First-principles data

[r²SCAN+U] AgNi3O2F6 (P-3m1): Ag 4d orbital occupancy per atom = 9.6, Ag 4d-band center vs. E_F (occupied states) = -1.74 eV, Ni 3d orbital occupancy per atom = 8.0, Ni 3d-band center vs. E_F (occupied states) = -3.63 eV, O 2p orbital occupancy per atom = 4.8, O 2p-band center vs. E_F (occupied states) = -3.47 eV
[r²SCAN+U] Cs2NaNpF6 (Fm-3m): F 2p orbital occupancy per atom = 5.6, barycentre of the filled part of the F 2p band referenced to the valence band edge E_v = -5.64 eV
[r2SCAN] Mg3Rh3Zr (Cmmm, #65): Zr 4d orbital occupancy per atom = 3.0, Zr 4d-band center vs. E_F (occupied states) = -2.82 eV, Rh 4d orbital occupancy per atom = 8.7, Rh 4d-band center vs. E_F (occupied states) = -2.52 eV
[r2SCAN] Mo3V3W2 (Immm, #71): V 3d orbital occupancy per atom = 3.9, V 3d-band center vs. E_F (occupied states) = -1.67 eV, W 5d orbital occupancy per atom = 5.0, W 5d-band center vs. E_F (occupied states) = -2.72 eV, Mo 4d orbital occupancy per atom = 5.3, Mo 4d-band center vs. E_F (occupied states) = -2.23 eV